Calculated properties

[MACE-MPA-0 (machine-learned potential)] orthorhombic O5Sc2Si [Cmc2_1]: formation enthalpy = -3.34 eV/atom
[TASK] orthorhombic BaO3Sn [Imma]: calculated energy gap = 2.43 eV [expt.: BaO3Sn (perovskite, Pm-3m): band gap = 3.1 eV]
[HSE06+D3(BJ)] rhombohedral GeS3Sb [R-3], keeping the GeSbSe3 lattice: calculated energy gap = 1.28 eV
[SG4] tetragonal SiTaZr [I4/mmm], +3% shear, axes [001] and [100]: electronic DOS in a window of about ±0.2 eV centered on the Fermi energy = 0.502 states/eV per atom, E(ε) − E(0) = 4.437 meV atom⁻¹, shear component of the stress tensor = 2.668 GPa
[HSE06] Y2ScInN4 [Cmmm], +2.4% biaxial strain in the (001) plane: calculated minimum direct band gap = 1.746 eV
[PBEsol] AgGa2PSe2 [I-4m2]: lowest Γ-point phonon frequency excluding acoustic modes (imaginary reported as negative) = 32.42 cm-1, directionally averaged lattice thermal conductivity κ_L at 300 K = 2.181 W m-1 K-1, κ_ph(300 K) perpendicular to the c axis = 2.798 W m-1 K-1, direction-averaged lattice contribution to the thermal conductivity at 300 K with every element isotopically pure = 2.200 W m-1 K-1
[PBEsol] tetragonal NbO4Sr2 [I4/mmm], P = 10 GPa: V/N = 13.5 A^3/atom
[r2SCAN] rhombohedral O6Ta3W [R3]: electronic DOS in a window of about ±0.4 eV centered on the Fermi energy = 0.523 states/eV per atom, maximum zone-centre vibrational frequency of the computational cell = 602.4 cm-1
[PBEsol] CsYHgBr6 [P312], at 1 GPa: average ε_∞ = 3.680, long-wavelength refractive index n_∞ averaged over polarisation directions = 1.918, double refraction (n_e − n_o) = -0.144
[vdW-DF3-opt2] tetragonal AuMg2Sn [P4/mmm] (remark: doubtful): electronic DOS in a window of about ±0.2 eV centered on the Fermi energy = 0.323 states/eV per atom
[r2SCAN+D3(BJ)] Al6P2As3Sb [P3m1]: electron effective mass m* = 0.39 m_e
[PET-OMat-S (machine-learned potential)] cubic Rh3Ru [Pm-3m]: V/N = 14.0 A^3/atom